Computed values

PET-OMat-S (machine-learned potential) gives ScGa3Al2N6 (Cm, no. 8) an E_form of -0.99 eV/atom.
PBE+D3(BJ) gives a two-dimensional crystal of PtSeTe (P3m1, no. 156) (1L nanosheet) an E_form of -0.16 eV/atom.
SevenNet-l3i5 (machine-learned potential) gives Sn5SiC6 (P31m, no. 157) an E_form of 0.62 eV/atom.
revPBE predicts that Ge5Si7 (R3, no. 146) (remark: doubtful: it includes the strain energy of another functional's geometry) has an E_form of 0.05 eV/atom.
MACE-MPA-0+D3(BJ) (machine-learned potential) gives MnBi2Se2Te2 (R3m, no. 160) an E_form of -0.34 eV/atom.
r2SCAN meta-GGA predicts that WAl5 (P6322, no. 182) has an E_form of -0.19 eV/atom.
r2SCAN meta-GGA predicts that Nb3CoNi7 (Cm, no. 8) (remark: doubtful: it includes the strain energy of another functional's geometry) has an E_form of -0.21 eV/atom.
DFT (PBEsol) predicts that Ni3Sn (P63/mmc, no. 194) has an E_form of -0.21 eV/atom. In experiments on it, the formation enthalpy is -24.6 kcal/mol (MgCd3 type, 298 K).
AM05 predicts that HfZr (P-6m2) has an E_form of 0.00 eV/atom.
vdW-DF-C09 gives cuprite Cu2O (remark: doubtful: it includes the strain energy of another functional's geometry) an E_form of -0.39 eV/atom. Experimentally, it has a formation enthalpy of -168.6 kJ/mol (cubic).
vdW-DF-C09 predicts that beta-TaNO (P21/c, no. 14) (remark: doubtful: it includes the strain energy of another functional's geometry) has an E_form of -2.33 eV/atom.
AM05 gives half-Heusler HfPtGe (F-43m) (remark: doubtful: it includes the strain energy of another functional's geometry) an E_form of -0.99 eV/atom.
DFT (PBE) gives Li2TaNbO6 (C2, no. 5) (remark: doubtful: it includes the strain energy of another functional's geometry) an E_form of -2.62 eV/atom.
PET-OMAD-S (machine-learned potential) gives Sc5AlN6 (C2/m, no. 12) an E_form of -1.93 eV/atom.
r2SCAN meta-GGA gives PtPdNi2SiGe3 (Pm, no. 6) an E_form of -0.39 eV/atom.
PET-OMAD-S (machine-learned potential) gives Ga7As2P2Sb3 (P1) an E_form of -0.23 eV/atom.
DFT (PBEsol) gives RuIr3O8 (Cmmm) an E_form of -0.97 eV/atom.
PET-MAD-S 1.6 (machine-learned potential) predicts that Ga4Al3Zn (Cm, no. 8) has an E_form of 0.04 eV/atom.
optB86b-vdW gives BiSbSe3 (Pnma, no. 62) (remark: doubtful: it includes the strain energy of another functional's geometry) an E_form of -0.31 eV/atom.
DFT (PBE) predicts that TaW2N3 (P-6m2, no. 187) (remark: doubtful: it includes the strain energy of another functional's geometry) has an E_form of -0.42 eV/atom.
DFT (PBEsol) predicts that SnGeSi4O12 (C2, no. 5) has an E_form of -2.41 eV/atom.
DFT (PBE) gives Na7LiB4O10 (P1) an E_form of -2.11 eV/atom.
DFT (PBE) gives Hf4Al2CN (P-3m1, no. 164) (remark: doubtful: it includes the strain energy of another functional's geometry) an E_form of -0.96 eV/atom.
PET-OMat-S (machine-learned potential) predicts that MgCd2ZnS4 (I-4, no. 82) has an E_form of -0.88 eV/atom.